First-principles data

| formula | symmetry | system | functional | remark | result |
|---|---|---|---|---|---|
| rhombohedral Au4Ca3 | #148 | substitutional Zn impurity at the Au site (Zn_Au) (site 1 of 3), 1 out of 16 | r²SCAN | - | a-axis length 13.81 angstrom; cell length c 5.897 angstrom; doped-site bond distance d_avg, averaged over the 8 nearest neighbours 2.956 angstrom; relative variation of the volume per atom 0.020 % |
| rhombohedral Al3CrZn2O8 | #166 | substitutional Co impurity at the Cr site (Co_Cr), 1 out of 4 | HSE06 | doubtful: the run may have ended in a false, metastable or unconverged electronic or spin state | a-axis length 5.733 angstrom; cell length c 14.23 angstrom; doped-site bond distance d_avg, averaged over the 6 nearest neighbours 1.986 angstrom; relative variation of the volume per atom 0.056 % |
| tetragonal Sn2ScLa9 | #123 | - | r²SCAN | - | a-axis length 5.057 angstrom; cell length c 15.38 angstrom |
| hexagonal Co5MnGe3 | #193 | substitutional Zn impurity at the Co site (Zn_Co) (11-fold site), 1 out of 20 | r²SCAN | not the ground state | a-axis length 7.016 angstrom; doped-site bond distance d_avg, averaged over the 11 nearest neighbours 2.581 angstrom |